DFT results

Within r2SCAN+rVV10 with HSE06 band edges, Cu2ZnGeSe4(103) covered by TaO2(100) (remark: this method failed a lab check: a barrier's change between two metals on one substrate) is found to have an electron barrier of 0.333 eV and a hole barrier of 0.462 eV.
TiN(100) with a TbMg(100) overlayer was studied in r2SCAN+rVV10, where its work of separation equals 1.85 J/m², its shortest distance across equals 2.36 Å and its contact potential equals 0.100 eV.
CoGe2 [Cmce, no. 64] was studied in r²SCAN, where its work of adhesion to Zn(0001) by r2SCAN equals 1.05 J/m² and its wetting ratio with Zn(0001) by r2SCAN equals 1.347.
P31c Si3N4(10-10) on R-3m KErS2(10-14) was studied in r2SCAN+rVV10, where its work of separation equals 1.13 J/m², its shortest distance across equals 2.11 Å and its interface dipole equals 0.855 eV.
F-43m AlP(111)A on P-3m1 La2O3(0001) was studied in r2SCAN+rVV10, where its work of separation equals 1.98 J/m², its shortest distance across equals 1.83 Å and its interface dipole equals 1.72 eV.
Within r2SCAN+rVV10, Pm-3m ScPt3(100) on R-3m RbDyS2(11-20), fit 2 is found to have a shortest distance across of 2.38 Å and an interface dipole of 2.22 eV.
Within r2SCAN+rVV10, TiC(100) with a BaNb4O6(001) overlayer is found to have a work of separation of 2.86 J/m², a shortest distance across of 2.13 Å and a contact potential of -1.10 eV.
Within r2SCAN+rVV10, Ta2C(0001) with a NbAs(101) overlayer is found to have a work of separation of 4.15 J/m², a shortest distance across of 2.45 Å and a contact potential of -0.520 eV.
a SrTiO3(100)/WSe2(0001) heterostructure was studied in r2SCAN+rVV10 with HSE06 band edges, where its valence offset (film less substrate) equals -1.66 eV and its conduction offset (film less substrate) equals 0.262 eV.
Within r2SCAN+rVV10, InP(110) with an YB2(10-11) overlayer (remark: this method failed a lab check: work of separation) is found to have a work of separation of 1.69 J/m².
CdO(100) covered by HfIr3(110) was studied in r2SCAN+rVV10 with HSE06 band edges (remark: this method failed a lab check: a barrier's change between two metals on one substrate), where its electron barrier equals -1.15 eV and its hole barrier equals 2.03 eV.
Within r2SCAN+rVV10, SrIn2P2(0001) with a cubic CdS(111)A overlayer, lattice match 2 is found to have a work of separation of 1.18 J/m², a shortest distance across of 2.59 Å and an interface dipole of 0.592 eV.
Ba2ZnO3(001) with a HoMg(110) overlayer was studied in r2SCAN+rVV10 (remark: this method failed a lab check: work of separation), where its work of separation equals 1.46 J/m².
Within r2SCAN+rVV10, MoSTe on HfSeS (remark: unreliable, as it has next to no gap) is found to have a binding energy of 15.9 meV/Å², a spacing of 3.63 Å and an interface dipole of -0.200 eV.
TaON(100) covered by ScB12(100) was studied in r2SCAN+rVV10 with HSE06 band edges (remark: this method failed a lab check: a barrier's change between two metals on one substrate), where its electron barrier equals 0.448 eV and its hole barrier equals 2.63 eV.
fcc Co(111) with a Nb2GaC(0001) overlayer was studied in r2SCAN+rVV10, where its work of separation equals 4.89 J/m², its shortest distance across equals 2.47 Å and its contact potential equals -0.438 eV.
a TlBiTe2(01-12)/GaAs(110) heterostructure, lattice match 3 was studied in r2SCAN+rVV10 with HSE06 band edges, where its valence offset (film less substrate) equals -0.340 eV and its conduction offset (film less substrate) equals -1.45 eV.
Within r2SCAN+rVV10, Co2MnSi(110) with a LuPd(110) overlayer is found to have a work of separation of 2.98 J/m², a shortest distance across of 2.48 Å and a contact potential of -1.29 eV.
Fddd TiSi2(010) on Ibam V6Si5(110) was studied in r2SCAN+rVV10, where its work of separation equals 3.64 J/m², its shortest distance across equals 2.35 Å and its contact potential equals -0.353 eV.
P4/mmm TiAl(001) on R-3m AgInO2(01-12) was studied in r2SCAN+rVV10, where its shortest distance across equals 1.84 Å and its interface dipole equals 0.314 eV.
an In0.8125Ga0.1875As/In0.6875Al0.3125P heterostructure, (001) orientation, at the in-plane lattice constant of InP was studied in HSE06+SOC, where its electron barrier from the first layer into the second equals 0.842 eV, its hole barrier from the first layer into the second equals 0.571 eV, its calculated first layer's gap equals 0.421 eV and its calculated second layer's gap equals 1.83 eV.
Im-3m Nb(110) on R-3m B6As(01-12) was studied in r2SCAN+rVV10 with HSE06 band edges (remark: this method failed a lab check: a barrier's change between two metals on one substrate), where its electron barrier equals 1.18 eV and its hole barrier equals 2.21 eV.
PbS(110) with a RbHoS2(10-14) overlayer was studied in r2SCAN+rVV10, where its work of separation equals 0.503 J/m², its shortest distance across equals 2.91 Å and its interface dipole equals -0.568 eV.
Within r2SCAN+rVV10, ZnGeP2(100) with a BaHI(001) overlayer is found to have a work of separation of 0.270 J/m², a shortest distance across of 3.19 Å and an interface dipole of -0.0541 eV.
a GaSb/InAs0.75Sb0.25 heterostructure, (001) orientation, at the in-plane lattice constant of GaSb was studied in HSE06+SOC, where its electron barrier from the first layer into the second equals -0.828 eV, its hole barrier from the first layer into the second equals 0.297 eV, its calculated first layer's gap equals 0.589 eV and its calculated second layer's gap equals 0.0587 eV.
Within r2SCAN+rVV10 with HSE06 band edges, a Zn2SnO4(100) [spinel (110)]/cubic HfO2(110) heterostructure, lattice match 2 is found to have a valence offset (film less substrate) of 0.425 eV and a conduction offset (film less substrate) of -2.19 eV.
Cu3Sn(100) with a BaMoO3(111) overlayer was studied in r2SCAN+rVV10, where its work of separation equals 2.71 J/m², its shortest distance across equals 2.53 Å and its contact potential equals -0.589 eV.
Within r2SCAN+rVV10, CdBr2/WTeS bilayer is found to have a binding energy of 13.0 meV/Å², a spacing of 3.40 Å and an interface dipole of -0.0544 eV.
CuInTe2(103) with an AlB2-type YSi2(10-10) overlayer, lattice match 3 was studied in r2SCAN+rVV10 (remark: this method failed a lab check: work of separation), where its work of separation equals 1.05 J/m².
Within r2SCAN+rVV10, CaO3 [Aea2, no. 41] is found to have a volume of 11.9 Å³ per atom.
CaO2(001) with a Te(10-10) overlayer was studied in r2SCAN+rVV10, where its work of separation equals 0.272 J/m², its shortest distance across equals 2.95 Å and its interface dipole equals 0.244 eV.
Al2Ge2O7(11-1) covered by Tc(0001) was studied in r2SCAN+rVV10 with HSE06 band edges (remark: this method failed a lab check: a barrier's change between two metals on one substrate), where its electron barrier equals 1.25 eV and its hole barrier equals 4.41 eV.